Calculated properties

CaTi5Ag (space group C2/m) by DFT-r2SCAN → largest atomic moment 0.94 μB, magnetisation 0.00 T, size of the spin polarisation at Fermi level 0.00 %